Simulation summary

PBEsol + non-self-consistent spin-orbit coupling on rescaled r2SCAN geometries predicts that an isolated 2.27 nm thick (110) slab of cubic RuSi (ruthenium monosilicide) [Pm-3m, No. 221] (number of atomic layers N = 11) has a DOS at EF of 0.220 states/(eV atom).
PBEsol + non-self-consistent spin-orbit coupling on rescaled r2SCAN geometries gives an unsupported Ø 0.46 nm nanowire with [100] axial orientation, made of tetragonal W2N (ditungsten nitride) [I41/amd, No. 141] (wire stoichiometry W4N2, 6 atoms in the 1D unit cell) (remark: run without spin, though it may be magnetic) a DOS at EF of 1.48 states/(eV atom).
PBEsol predicts that randomly placed Co atoms on Si sites in CoSi2 [Fm-3m] (5.8 per 100 lattice sites, or 9% of the Si sites, begun with parallel moments) has a DOS at EF of 0.47 states/(eV atom).
r2SCAN on PBEsol geometries gives random substitution of nickel by molybdenum in orthorhombic NiSi (nickel monosilicide) [Pnma, No. 62] (concentration 12% on the nickel sublattice, 6.2 per 100 sites overall) (remark: a cell changed shape, which a film might not allow) a DOS at EF of 0.31 states/(eV atom).
r2SCAN predicts that an unsupported Ø 1.49 nm nanowire with [100] axial orientation, made of tetragonal Al3Hf [I4/mmm, No. 139] (D0₂₂ structure, 40 atoms per repeat, Al30Hf10) (remark: partly reconstructed from the ideal cut; magnetic here, unlike the bulk, perhaps spuriously; functionals differ widely on its moments) has a DOS at EF of 0.530 states/(eV atom).
r2SCAN gives a free-standing 1.17 nm diameter [100] nanowire of OsAl [Pm-3m] (24 atoms per repeat, as Al12Os12) (remark: magnetic here, unlike the bulk, perhaps spuriously; functionals differ widely on its moments) a DOS at EF of 0.676 states/(eV atom).
PBEsol on rescaled r2SCAN geometries predicts that an unsupported Ø 0.79 nm nanowire with [10-10] axial orientation, made of hexagonal Al3Ir [P63/mmc, No. 194] (wire stoichiometry Al18Ir6, 24 atoms in the 1D unit cell) has a DOS at EF of 0.461 states/(eV atom).
LDA on PBEsol geometries gives random substitution of aluminum by hafnium in tetragonal CuAl2 (copper dialuminide) [I4/mcm, No. 140] (concentration 4% on the aluminum sublattice, 2.9 per 100 sites overall) (remark: many defects may have changed form on relaxing) a DOS at EF of 0.34 states/(eV atom).
PBEsol + non-self-consistent spin-orbit coupling on rescaled r2SCAN geometries predicts that a free-standing 0.45 nm diameter [100] nanowire of PdSi [Pnma] (6 atoms per repeat, as Pd3Si3) (remark: partly reconstructed from the ideal cut) has a Fermi-level density of states D(EF) after broadening (EF lying in the energy gap) of 0.0054 states/(eV atom).
r2SCAN gives an unsupported Ø 2.15 nm nanowire with [111] axial orientation, made of cubic Al3Sc (scandium trialuminide) [Pm-3m, No. 221] (wire stoichiometry Al113Sc38, 151 atoms in the 1D unit cell) a DOS at EF of 0.427 states/(eV atom).
r2SCAN gives an isolated 1.17 nm thick (001) slab of tetragonal TaAs (tantalum arsenide) [I41md, No. 109] (thickness: 8 atomic layers, termination: asymmetric (Ta on top), adsorbate: H (ordered, top side only), coverage: 8.4 atoms/nm²) an electronic density of states D(EF) per atom of the conducting material of 0.431 states/(eV atom).
r2SCAN on PBEsol geometries predicts that amorphous Co2Si (a-Co2Si) (melt-quenched, ferromagnetic initial moments) (remark: this functional tends to overestimate metals' moments; a learned potential made the glass) has a density of states at the Fermi energy N(EF) of 0.63 states/(eV atom) and an energy above the Pnma crystal of 0.160 eV/atom.
r2SCAN gives an isolated 0.8 nm thick (10-10) slab of trigonal Pt2Al3 [P-3m1, No. 164] (7-atomic-layer slab with two Al-terminated surfaces) a DOS at EF of 0.117 states/(eV atom).
LDA on PBEsol geometries predicts that randomly placed V atoms on Al sites in NiAl [Pm-3m] (11.8 per 100 lattice sites, or 24% of the Al sites, begun with parallel moments) has a DOS at EF of 0.69 states/(eV atom).
PBEsol + non-self-consistent spin-orbit coupling on rescaled r2SCAN geometries gives an unsupported Ø 0.44 nm nanowire with [10-10] axial orientation, made of trigonal Ta2N (ditantalum nitride) [P-3m1, No. 164] (wire stoichiometry Ta4N2, 6 atoms in the 1D unit cell) (remark: functionals differ widely on its moments) a DOS at EF of 1.13 states/(eV atom).
RPBE on rescaled r2SCAN geometries gives a free-standing 0.78 nm thick (10-10) film of Cu2Al3 [P-3m1] (7 atomic layers, both faces Al-terminated) a DOS at EF of 0.401 states/(eV atom).
LDA on PBEsol geometries gives randomly placed Cu atoms on Ru sites in Ru [P63/mmc] (6.2 per 100 lattice sites) a DOS at EF of 0.83 states/(eV atom).
PBEsol on rescaled r2SCAN geometries predicts that a free-standing 1.1 nm thick (100) film of TaN [Fm-3m] (5 atomic layers) has a DOS at EF of 0.514 states/(eV atom).
r2SCAN on PBEsol geometries gives randomly placed Si atoms on Zr sites in Zr2Si [I4/mcm] (6.2 per 100 lattice sites, or 9% of the Zr sites) a DOS at EF of 0.46 states/(eV atom).
r2SCAN on PBEsol geometries predicts that a random distribution of interstitial boron in hexagonal Co (cobalt) [P63/mmc, No. 194] (3.1 per 100 host sites, ferromagnetic initial configuration) (remark: this functional tends to overestimate metals' moments) has a DOS at EF of 0.75 states/(eV atom).
r2SCAN on PBEsol geometries predicts that randomly distributed Al vacancies in hexagonal Al3Y [P63/mmc, No. 194] (concentration 8% on the aluminum sublattice, 6.2 per 100 sites overall) has a DOS at EF of 0.39 states/(eV atom).
RPBE on rescaled r2SCAN geometries gives an isolated 1.43 nm thick (110) slab of cubic ScAl [Pm-3m, No. 221] (number of atomic layers N = 6) a DOS at EF of 0.454 states/(eV atom).
LDA on PBEsol geometries gives amorphous Co35W65 (a-Co35W65) (melt-quenched, ferromagnetic initial moments) (remark: not fully relaxed; a learned potential made the glass) a density of states at the Fermi energy N(EF) of 0.98 states/(eV atom).
LDA on PBEsol geometries gives amorphous Ni5Al3 (a-Ni5Al3) (melt-quenched, ferromagnetic initial moments) (remark: a learned potential made the glass) a density of states at the Fermi energy N(EF) of 0.59 states/(eV atom) and an energy above the Cmmm crystal of 0.177 eV/atom.
PBEsol + non-self-consistent spin-orbit coupling on rescaled r2SCAN geometries gives a free-standing 3.12 nm thick (001) film of WSi2 [I4/mmm] (24 atomic layers, both faces Si-terminated and cut 1.29 Å above the next W layer) a DOS at EF of 0.206 states/(eV atom).
r2SCAN on PBEsol geometries gives random substitution of titanium by tungsten in orthorhombic TiSi2 (titanium disilicide) [Fddd, No. 70] (concentration 9% on the titanium sublattice, 2.9 per 100 sites overall) a DOS at EF of 0.28 states/(eV atom).
PBEsol + non-self-consistent spin-orbit coupling on rescaled r2SCAN geometries predicts that an isolated 1.34 nm thick (0001) slab of hexagonal Re (rhenium) [P63/mmc, No. 194] (number of atomic layers N = 6) has a DOS at EF of 0.710 states/(eV atom).
PBEsol gives random substitution of molybdenum by tin in cubic Mo (molybdenum) [Im-3m, No. 229] (12.0 defects per 100 lattice sites) a DOS at EF of 0.59 states/(eV atom).